According to rev-vdW-DF2, the molybdenum film growth reaction Mo(CH2CHCH2)4(g) + 12 O2(g) → Mo(s) + 12 CO2(g) + 10 H2(g) (remark: this method missed its lab check, putting depositions too far uphill) has a ΔE_elec of reaction of -47.84 eV, a reaction free energy at 200 °C with each gas at 1 bar of -54.41 eV, a reaction free energy at 300 °C with each gas at 1 bar of -55.47 eV and a reaction free energy at 400 °C with each gas at 1 bar of -56.56 eV.
According to rev-vdW-DF2, the reaction Ru(MeCp)2(g) + 31/2 O2(g) → Ru(s) + 12 CO2(g) + 7 H2O(g) (remark: this method missed its lab check, putting depositions too far uphill) has a ΔE_elec of reaction of -64.26 eV, a reaction free energy at 200 °C with each gas at 1 bar of -65.25 eV, a reaction free energy at 300 °C with each gas at 1 bar of -65.54 eV and a reaction free energy at 400 °C with each gas at 1 bar of -65.85 eV.